Computed values

Al₃Cu₃Ni (R3m, No. 160) was studied in HSE06, where its formation energy equals -0.19 eV per atom.
CaV2O6 (C2/m) (-0.5% uniaxial strain along [010]) was studied in r2SCAN, where its longest distance from Ca to its first shell of neighbours equals 2.354 Å and its mean transverse strain equals 0.203 %.
ZrHfCN (P4mm, No. 99) was studied in PET-OMat-S (machine-learned potential), where its elastic constant C44 equals 142.7 GPa, its Poisson's ratio (Hill average) equals 0.221, its longitudinal speed of sound in a polycrystal equals 6.717 km/s, its transverse speed of sound in a polycrystal equals 4.018 km/s and its elastic Debye temperature equals 572.3 K.
Within PBEsol, CaAsP2 (P-1) (remark: doubtful: it relaxed to a cell whose proportions differ from the given one's by over 8%) is found to have a static dielectric constant of 19.5.
Within SevenNet-l3i5 (machine-learned potential), SnAlCuSc (Pmmm, No. 47) is found to have a volume of 18.3 Å³ per atom.
NbPd2 (Immm) (+2.4% biaxial strain in the (001) plane) was studied in HSE06, where its density of states within about 0.2 eV of the Fermi level equals 0.492 states/eV per atom, its mean Fermi velocity equals 6.517 10⁵ m/s, its energy relative to the unstrained cell equals 19.64 meV/atom and its mean in-plane stress, positive in tension equals 8.264 GPa.
Within r2SCAN, Cu₂KRbH₄ (F4̄3m, No. 216) is found to have an electron effective mass of 0.25 electron masses.
SnTaHfTe₆ (P3m1, No. 156) (+3% [112̄0] uniaxial strain) was studied in r2SCAN+rVV10, where its density of states within about 0.2 eV of the Fermi level equals 0.430 states/eV per atom.
YbTlBr₃ (Pm3̄m, No. 221) was studied in PBEsol (remark: doubtful: two programs disagree under PBEsol), where its longitudinal speed of sound in a polycrystal equals 2.645 km/s, its transverse speed of sound in a polycrystal equals 1.389 km/s and its elastic Debye temperature equals 143.4 K.
ScNaSSe (R3m, No. 160) was studied in PBEsol, where its volume equals 21.0 Å³ per atom.
Within HSE06, Pb2GeTe3 (Immm) (on the lattice of Sn2GeTe3) is found to have a theoretical band gap of 0.76 eV.
Ti₂TaPb₃O₉ (P3̄m1, No. 164) (in the Ba₃TaTi₂O₉ lattice) was studied in MS-B86bl, where its density of states within about 0.4 eV of the Fermi level equals 0.272 states/eV per atom.